DFT results

SiGe (space group F-43m) doped with O to 1.5×10²¹ cm⁻³ (6.25% substitution of Ge), ordered alloy, periodic array of neutral dopants, at the undoped r2SCAN lattice, site symmetry mm2, no spin-orbit coupling by DFT (r2SCAN) (remark: not checked against measurements; the host is distorted throughout the cell; its carriers are neither clearly free nor bound; the valence band edge is ill-defined) → computed mean energy of the in-gap impurity band above the valence band maximum 0.46 eV, computed minimum energy E_min of the impurity-derived gap states (vs. VBM) 0.17 eV, computed E_top − E_VBM for the impurity band in the gap 0.91 eV, occupied fraction of the impurity-derived gap states 0.0 %, O contribution to the impurity band in the band gap 2 %, projection of the in-gap impurity band onto the atoms adjacent to O 40 %
H-terminated Ge(111) with one H per top-layer Ge atom, etch step (*Ge)SiBr3 + H(g) → *Ge• + SiHBr3(g) (H• breaking the last Si-Ge back bond, from the Si side), 1.25 nm² surface cell by r2SCAN+rVV10 → ZPVE correction to ΔE_rxn (separated products relative to separated reactants) 0.21 eV
wurtzite GaN [P63mc], interstitial Rh, charge 0, spin 1/2, about C1 symmetry, nucleus: Rh with 3 N at 1.92 to 2.29 Å and 5 Ga at 2.21 to 2.62 Å, part of the defect and with the most spin by hybrid DFT (HSE06) (remark: transition-metal guests' couplings missed their lab check; the orbital term is left out, and may be large) → rhodium-103 principal hyperfine constant smallest in magnitude 16.2 MHz, ¹⁰³Rh principal hyperfine coupling of intermediate magnitude 21.9 MHz, largest-magnitude principal value of the ¹⁰³Rh hyperfine tensor 78.5 MHz, core-polarization part of the isotropic ¹⁰³Rh hyperfine coupling 11.5 MHz
W2C [P-31m, #162], Mn diffusion via vacancies, replacing tungsten, with a tungsten-site vacancy as its partner by PBEsol on r2SCAN geometries (remark: not checked against measurements; a lower path may be missing; activation energies built on it missed their lab check) → Em along [001] 2.64 eV, upper limit on the migration energy for diffusion in all three dimensions 2.72 eV, peak energy of the highest impurity–vacancy exchange step, measured from the most strongly bound impurity–vacancy pair 1.82 eV
aqueous cleavage of the Si-O bond of SiF-O at a corner of the prism Si6O9, on the edge between its two triangles, whose other corners bear H (a cluster model of SiO2) by HF2⁻, microsolvated by 3 extra waters, 1 mol/L etchant, associative route by B3LYP-D4/C-PCM (remark: this method missed its lab check) → Gibbs free energy increase at 25 °C between the two points that define the ωB97M-V barrier 33.0 kJ mol⁻¹
reaction of the F⁻ anion with Si(OH)2F–OSi(OH)3 (model compound for SiO2) that cleaves the Si–O linkage in water, no additional explicit H2O molecules, 1 mol/L etchant, associative route by LC-ωPBE-D3(BJ)/SMD//B3LYP-D4 (remark: this method missed its lab check; the change with temperature is unreliable; with so few waters the barrier may be far off) → log10(k_Eyring/s⁻¹) per bond at 80 °C with 1 mol/L etchant 2.1
tetragonal SrTiO3 [I4/mcm, #140], Os replacing Ti, charge -1, spin 1/2, about C4h symmetry, nucleus: Ti with 6 O at 1.90 to 1.99 Å, 3.89 Å from the atom with the most spin, mean of 4 alike by DD-PBE0 on HSE06 geometries (remark: not checked against measurements; some of the distortion may be the host's own) → nuclear quadrupole coupling constant CQ of ⁴⁷Ti 4.74 MHz
CH3N(ads) → CH2N(ads) + H(ads) on Al-terminated NiAl(100) by rev-vdW-DF2 (remark: not checked against measurements) → ΔE_rxn (species adsorbed separately) -0.05 eV
In3AlAs4 [P-43m, #215], Pb replacing In, ordered compound, μi set to the pure elements by r2SCAN+rVV10 with HSE06 band edges (remark: not checked against measurements) → defect formation energy at mid-gap 1.04 eV, thermodynamically stable charge state at EF = E_VBM + Eg/2 1 e
Ni(CH3)Cl adsorbed on the Al-terminated Ni2Al3(10-11) surface by RPBE//rev-vdW-DF2 (remark: the same calculation in rev-vdW-DF2 missed its lab check) → reaction energy to form it from solid nickel and gaseous CH4, HCl and H2 -1.57 eV
the gas-phase dissociation Mo(CO)4(py) → Mo(CO)3(py) + CO, py: pyridine by r2SCAN-D4//ωB97X-D3(BJ) (remark: not checked against measurements) → BDE(0 K) 1.68 eV
amorphous oxide with a metal composition of In:Ga:Zn = 1:3:2, O atom (bonded to 2 Ga and 1 Zn; 1.76 Å from the defect) at interstitial H (charge +1; as a hydroxyl; nearest metals Ga at 2.4 Å, In at 2.5 Å, In at 2.5 Å, Zn at 2.7 Å and Ga at 2.9 Å) by LAK on r2SCAN geometries (remark: such values missed their lab check; a learned potential made the glass) → ¹⁷O quadrupolar coupling constant C_Q 4.13 MHz
a-InGaO (In:Ga = 1:5), Ga atom (bonded to 4 O; 3.78 Å from the defect) at an O vacancy with one H 3.2 Å away (charge -1; as H on metal; the missing O was bonded to 3 Ga; the metals nearest to the vacant site are Ga at 1.6 Å, In at 1.8 Å, Ga at 2.1 Å, Ga at 3.1 Å and Ga at 3.4 Å) by DFT (r2SCAN) (remark: not checked against measurements; a learned potential made the glass; metals trap two of the electrons, and in HSE06 such forms are almost never as stable as charge +1; without the cell's charged background, about 0.2 eV higher per unit of positive charge; with the core hole its sign may differ) → initial-state ΔBE(Ga 1s) vs. the Ga mean in the defect-free film 0.23 eV, initial-state gallium 1s core-electron binding energy minus that of the same atom without the defect 0.23 eV
monoclinic ZrO2 [P21/c, #14], La–vacancy complex (La_{Zr}–V_{O}), charge 0, spin 1/2, on the O site with 3 Zr at a mean 2.09 Å, about C1 symmetry, nucleus: O with 4 Zr at 2.09 to 2.28 Å, 2.09 Å from the atom with the most spin by hybrid DFT (HSE06) → p-orbital spin population in the atom's PAW sphere 0.005 electrons
uncovered Al(111) surface, reaction C5H5* + H* → CpH (ligand's removal by adsorbed hydrogen; following CpH → C5H5* + H*), 1.10 nm² surface cell by transition-state theory on RPBE//r2SCAN+rVV10 (remark: not checked against measurements) → log10 of the rate constant in s⁻¹ at 100 °C 4.1, log10 of the rate constant in s⁻¹ at 200 °C 5.9, log10 of the rate constant in s⁻¹ at 300 °C 7.0, log10 of the rate constant in s⁻¹ at 400 °C 7.8
amorphous Ga-Zn oxide (Ga:Zn = 1:2), O atom (neighbours Ga at 1.88 Å (which has 3 O), Zn at 1.95 Å (4 O), Zn at 2.01 Å (4 O), Zn at 2.17 Å (4 O); 3.53 Å from the defect) at an O vacancy holding one H (charge 0; as H on metal; the missing O was bonded to 2 Ga and 1 Zn; nearest metals Zn at 1.6 Å, Ga at 1.9 Å, Ga at 2.1 Å, Zn at 3.1 Å and Zn at 3.5 Å) by HSE06 on r2SCAN geometries (remark: not checked against measurements; a learned potential made the glass; this form is never the stable one in HSE06) → isotropic ¹⁷O hyperfine constant a_iso -56.3 MHz, principal ¹⁷O HFCC (smallest in magnitude) -40.6 MHz, principal ¹⁷O hyperfine coupling constant of intermediate magnitude -41.1 MHz, largest-magnitude principal value of the ¹⁷O hyperfine tensor -87.2 MHz
amorphous In-Ga-Zn oxide (In:Ga:Zn = 5:1:6), In atom (with a share of the trapped electrons; neighbours O at 2.14, 2.27, 2.34 and 2.42 Å; nearest metal Zn at 2.84 Å; 1.57 Å from the defect) at an O vacancy with one H 2.5 Å away (charge -1; as H on metal; the missing O was bonded to 2 In and 2 Zn; the metals nearest to the vacant site are In at 1.6 Å, In at 1.9 Å, In at 2.5 Å, Zn at 2.5 Å and Zn at 2.8 Å) by DFT (r2SCAN) (remark: such values missed their lab check, which had only other elements; a learned potential made the glass; it may ionize in a larger cell; metals trap two of the electrons, and in HSE06 such forms are almost never as stable as charge +1; includes a lasting rearrangement of the glass) → ¹¹⁵In NQCC (C_Q) -218 MHz, EFG asymmetry parameter η 0.72
reconstructed clean monoclinic HfO2(001) in which each replaced O then gave way to 2 Br, at 0.9 per nm², recoil ejection of Br from the surface, T = 0 K, cell area A = 1.06 nm², outward recoil ⊥ surface, outermost Br bound to 1 surface Hf by PBEsol on r2SCAN geometries (remark: not checked against measurements) → rigid dissociation energy for loss of neutral Br (no atoms relaxed) 5.13 eV
AlN, Li–Li complex (Li_{Al}–Li_{Al}), most stable configuration of each charge state by DFT (r2SCAN) (remark: the spin is unsure; not checked against measurements) → lowest principal value of the elastic dipole tensor for q = -1, EF = E_VBM (positive = expansive) 5.0 eV, intermediate principal value of the force dipole tensor (elastic dipole, positive for dilation of the crystal) in the -1 charge state, EF at the valence band top 7.2 eV, maximum eigenvalue of the elastic dipole tensor Pij for q = -1 and EF = E_VBM (positive = expansive) 23.1 eV
near-interface Ge dangling bond with three Ge back-bonds at HfO2/Ge(001), 0.7 Å into the Ge from interface 2, the lower (001) face of Ge against HfO2, total charge 0, reaction: Ge-H → bare Ge + H in a nearby bond by RPBE + transition-state theory with a kT/h prefactor (remark: one path at one site in one model; not checked against measurements) → lg(kf/s⁻¹), ZPE-corrected, at 125 °C -5.4, lg(kf/s⁻¹), ZPE-corrected, at 400 °C 2.3, log10 k_−1 (k_−1 in s⁻¹, reverse step, ZPE-corrected) at 125 °C 8.4, log10 k_−1 (k_−1 in s⁻¹, reverse step, ZPE-corrected) at 400 °C 10.5
α-Al2O3, Ca–Zr complex (Ca_{Al}–Zr_{Al}), most stable configuration of each charge state by DFT (r2SCAN) (remark: the supercell may bias an open shell's anisotropy; not checked against measurements) → gradient of formation energy against tensile biaxial strain, (001) plane, charge -1, p-type limit (EF at VBM) -871 meV/%, dE^f/dε under [100] uniaxial tension, charge state -1, EF = EV -307 meV/%
a-InZnO (In:Zn = 1:5), Zn atom (with a share of the trapped electrons; neighbours O at 1.95, 1.96 and 2.01 Å; nearest metal In at 2.77 Å; 2.07 Å from the defect) at an O vacancy (charge 0; the missing O was bonded to 2 In and 2 Zn; nearest metals In at 1.7 Å, Zn at 1.9 Å, Zn at 2.1 Å, In at 2.9 Å and Zn at 3.2 Å) by r2SCAN ΔSCF (remark: not checked against measurements; a learned potential made the glass; it may ionize in a larger cell) → EB(Zn 2p) − ⟨EB(Zn 2p, defect-free film)⟩ -0.01 eV
the reaction Ir(MeCp)* → Ir* + (MeCp)* on Ir(100) by RPBE//rev-vdW-DF2 → barrier height from the adsorbed reactant to the transition state 2.08 eV
Si0.5Ge0.5(100)-(2×1) with the dangling bond of every dimer atom saturated by one Cl, C atom (in C6H16NSi; bonded to 3 H and C; one of 4 alike) of reacted SiH3(NiPr2) (split into C6H16ClNSi (with Cl from the slab, with no bond to the surface) and H (on Ge)), coverage 0.82 × 10¹⁴ cm⁻² by HSE06 ΔSCF on r2SCAN+rVV10 geometries (remark: its lab check passed, but had no case like this; one random arrangement of the alloy; other products may be lower) → C 1s core-level binding energy (CLBE, from the surface's pre-adsorption vacuum level, aligned to one measured peak) 289.64 eV
cyclo[C(O)CHCHCHCHCH] adsorbed on Rh(100) by optB88-vdW//rev-vdW-DF2 (remark: the same calculation in rev-vdW-DF2 missed its lab check) → E_f [H2O(g)/CH4(g)/H2(g) reference] 4.50 eV
GaP, Mg–O complex (Mg_{Ga}–O_{P}), most stable configuration of each charge state by DFT (r2SCAN) (remark: not checked against measurements) → lowest principal value of the elastic dipole tensor for q = -1, EF = E_VBM (positive = expansive) -8.0 eV, intermediate principal value of the force dipole tensor (elastic dipole, positive for dilation of the crystal) in the -1 charge state, EF at the valence band top -7.3 eV, maximum eigenvalue of the elastic dipole tensor Pij for q = -1 and EF = E_VBM (positive = expansive) 2.9 eV
hexagonal La2O3 [P-3m1, #164], Zn replacing La, charge -2, spin 1/2, about Cs symmetry, nucleus: La with 7 O at 2.38 to 2.74 Å, 5.51 Å from the atom with the most spin, mean of 2 alike by DD-PBE0 on HSE06 geometries (remark: this charge is never the stable one; the isotropic part lacks core polarization) → ¹³⁹La Fermi contact hyperfine coupling 24.9 MHz, anisotropic ¹³⁹La hyperfine coupling constant b (A∥ = a + 2b) 1.14 MHz
tellurantimony (Sb2Te3), Nb replacing Sb, under the most favourable growth conditions for the dopant, Δμ_Nb = -1.31 eV and Δμ_Sb = -0.07 eV relative to the elemental phases by r2SCAN+rVV10 with HSE06 band edges (remark: an unsure finite-size correction; a lower state may be missing; the defect may not keep this charge in a larger cell; not checked against measurements) → formation energy in the -2 charge state with the Fermi level at the valence band maximum 2.48 eV
amorphous HfO2 capped with amorphous La2O3, O atom (bonded to 4 La at 2.27 to 2.55 Å; 4.4 Å from the defect's centre; 5.0 Å into the amorphous La2O3 from the interface) at an O vacancy (charge 0; 3.5 Å into the amorphous La2O3 from the interface) in a stack by HSE06 ΔSCF (remark: atoms' shifts narrowly missed their lab check; one small model of the interface; includes a wider rearrangement of the stack; atoms move off their sites; the atoms were relaxed in a higher electronic state) → XPS binding-energy shift of O 1s from the same atom's defect-free value 0.04 eV
surface reaction Mo(C6H6)2_ads → Mo(C6H6)_ads + C6H6_ads on Mo(110) with an O precoverage of 11.4 × 10¹⁴ atoms/cm², surface cell area 1.75 nm² by harmonic transition-state theory on rev-vdW-DF2 (remark: this method missed its lab check on clean surfaces' barriers; includes a transfer of charge that depends on the cell, and is probably overstated; the layer has a lower arrangement that the search missed; the path may rise further; only an estimate, as no saddle converged) → lg(k_fwd/s⁻¹) at 200 °C 5.2, lg(k_fwd/s⁻¹) at 300 °C 6.5, lg(k_fwd/s⁻¹) at 400 °C 7.3
amorphous In-Ga-Zn oxide (In:Ga:Zn = 1:4:1), O atom (bonded to 2 Ga and 1 Zn at 1.82 to 1.96 Å), defect-free, quenched sample 7 by DFT (r2SCAN) (remark: such values missed their lab check; a learned potential made the glass) → ¹⁷O quadrupolar coupling constant C_Q -4.81 MHz, EFG asymmetry parameter η 0.74
Si(001)/SiO2 interface, model 2, Si dangling bond (backed by three Si, a centre of the Pb family) with added H near the interface, Si side of interface 1, d = 1.1 Å by DFT (r2SCAN) (remark: one site in one model; this method missed its lab check) → Si-H bond distance, charge state 0 1.485 angstrom, harmonic Si-H bond-stretching frequency, q = 0 2211 cm-1, anharmonically corrected Si-H stretching frequency, q = 0 2145 cm-1, harmonic Si–D stretching frequency, charge state 0 1591 cm-1, Si-D local vibrational mode (LVM) frequency with anharmonic correction, charge state 0 1556 cm-1